DFT results

anatase HfO2 (space group #141) was studied in DFT-PBEsol, where its energy relative to the fluorite phase equals -30.27 meV per atom.

rutile-type ZrO2 (space group #136) was studied in SevenNet-l3i5 (machine-learned potential), where its energy relative to the fluorite phase equals -13.48 meV per atom.